Calculated properties

Task: estimate the r2SCAN result for NiRuGaAl (#216).
Answer: CIELAB lightness L* 75, a* value -2, CIE 1976 b* coordinate 7 and colour coordinate C* (CIELAB) 7

Task: estimate the r2SCAN result for FeB4 (#71).
Answer: volume-normalised absorption cross-section of a small spherical particle in water over 400–700 nm 6.1 μm²/μm³ and volume-normalised absorption cross-section of a small spherical particle in water over 700–1350 nm 4.0 μm²/μm³

Q: What does r2SCAN+U give for Na2CoO3 (#12)?
A: The average Bader volume of Na is 7.4 Å³, the average Bader volume of Co is 7.1 Å³ and the average Bader volume of O is 12.8 Å³.

Task: estimate the r2SCAN shifted to the HSE06 gap result for tetragonal perovskite SrHfO3.
Answer: threshold energy for direct absorption of 1 per micrometer 5.88 eV, calculated absorption threshold measured from the band-gap energy 0.16 eV, threshold energy for direct absorption of 10 per micrometer 6.31 eV, linear absorption coefficient (direct transitions, 589 nm) 0.00 per μm and ideal solar conversion efficiency of a 0.5 micron thick PV cell without phonon-assisted absorption 0.0 %

Q: What does r2SCAN give for Ga2O3 (#206)?
A: The Pugh's ratio B/G is 2.24, the longitudinal sound velocity is 7.37 km s⁻¹, the transverse elastic wave velocity v_t is 3.90 km s⁻¹, the average speed of sound is 4.36 km s⁻¹, the Debye temperature is 603 K and the glass limit of κ_lat is 1.8 W/mK.
In experiments on Ga2O3 (C2/m), the Debye temperature is 738 K.

Q: What does r2SCAN give for ScPtAl (Pnma) (remark: metallic, and in good metals electrons carry most of the heat)?
A: The κ_el at 300 K from the Wiedemann–Franz relation is 24 W/mK, the Pugh's ratio B/G is 3.62, the longitudinal sound velocity is 4.68 km s⁻¹, the transverse elastic wave velocity v_t is 2.10 km s⁻¹, the average speed of sound is 2.37 km s⁻¹, the Debye temperature is 272 K and the glass limit of κ_lat is 0.73 W/mK.

Task: estimate the r2SCAN result for Ni3GeS (#26).
Answer: unscreened Drude plasma energy 2.89 eV, smallest eigenvalue of the unscreened plasma frequency tensor 2.07 eV, lowest-energy plasmon 19.95 eV, plasmonic figure of merit −ε′/ε″ at 633 nm 0.04, solar absorptivity of the opaque material 43 % and daylight transmission at 10 nm thickness 24 %

Task: estimate the r2SCAN result for Na2MnRh2S6 (C2/m).
Answer: absolute value of the nuclear quadrupole coupling constant of manganese 15.7 MHz, highest NQR transition frequency for Mn 4.19 MHz, zz component of the Rh electric-field-gradient tensor in its principal axis system 2.27 ×10²¹ V/m² and quadrupole asymmetry parameter for rhodium 0.43